Crystal  Space group  Case  Theory  Calculated band gap [eV]  measured
O7Sr3Zr2  I4/mmm  -  r²SCAN  3.72  -
33R-CSi  -  +1.6% strain applied along the [0001] axis  AM05  1.81  unstrained CSi (33R, R3m): band gap 3.0 eV
ordered In0.75Ga0.25Te  P3m1  -  GW (G₀W₀@PBE)  0.76  -
AgCl4Sb  C2/m  -  rVV10  1.48  -